* Al5In3O12 (P1): GGA-PBEsol energy of mixing from In2O3 and Al2O3 in the Pbcn structure 20.99 meV/atom
* aluminum indium oxide Al3InO6 (Pc, #7): GGA-PBE energy of mixing from In2O3 and Al2O3 in the Pbcn structure 35.61 meV/atom